Calculated properties

Within PBEsol on HSE06 geometries, a defect pair of an Y dopant on a Hf site and a Zr dopant on a Hf site in monoclinic hafnium oxide (charge 0, spin 1/2, about C1 symmetry, nucleus: Y with 7 O at 2.16 to 2.37 Å, part of the defect, 2.37 Å from the atom with the most spin) is found to have a net spin on the atom (in its Voronoi cell) of -0.004 electrons.